Crystal; Case; Theory; Remark; Infrared band strength per cell for out-of-plane polarisation [km/mol]
otherwise Cl-covered Si(001)-2×1; band of the Si-H stretch of SiH bonded to three Si (one mode per cell) at the reacting site after the step H2Se(g) → SeH* + H* (at the two atoms of one dimer (bare Si and bare Si)), 2.4 nm² cell; rev-vdW-DF2; "not checked against measurements; the product may have lower forms"; 2.9